First-principles data

With PBE, we obtain for MgAl2HfO6 in Imm2 a formation energy of -2.97 eV per atom.
With PBE, we obtain for Ti2Nb3WN6 in P3m1 (remark: doubtful: it includes the strain energy of another functional's geometry) a formation energy of -1.23 eV per atom.
With TPSS, we obtain for ordered Mg0.75Zn0.25O in C2/c (remark: doubtful: it includes the strain energy of another functional's geometry) a formation energy of -2.47 eV per atom.
With vdW-DF-C09, we obtain for ordered AlP0.75As0.25 in Pm (remark: doubtful: it includes the strain energy of another functional's geometry) a formation energy of -0.57 eV per atom.
Calculations on GeBi2SeTe3 in Imm2 with PET-OMat-S (machine-learned potential) yield a formation energy of -0.11 eV per atom.
With r2SCAN, we obtain for barium tellurite in P21/m (remark: doubtful: it includes the strain energy of another functional's geometry) a formation energy of -2.15 eV per atom.
With PBE, we obtain for CrVO4 in Cmmm a formation energy of -2.16 eV per atom.
Calculations on AuCdSi8 in Cmmm with PET-OMat-S (machine-learned potential) (remark: doubtful: it relaxed to a cell whose proportions differ from the given one's by over 8%) yield a formation energy of 0.23 eV per atom.
With PET-OMat-S (machine-learned potential), we obtain for Ti3IrSi4 in Pm a formation energy of -0.63 eV per atom.
Calculations on ordered GeS0.25Te0.75 in Pm with optB88-vdW (remark: doubtful: it includes the strain energy of another functional's geometry) yield a formation energy of -0.16 eV per atom.
With PET-OMat-S (machine-learned potential), we obtain for TiMoGe2Si2 in F222 a formation energy of -0.38 eV per atom.
With PBE, we obtain for PbAl2SnO6 in P4/mmm a formation energy of -1.81 eV per atom.